Cs2PoCl6 (Fm-3m): theory against experiment

Lattice constant a. Calculations give 10.66 Å with r2SCAN. Experiment gives 10.59 Å (face-centered cubic).

Density. Calculations give 3.774 g/cm³ with r2SCAN and 3.99 g/cm³ with r²SCAN+rVV10. Experiment gives 3.82 g/cm³ (face-centered cubic).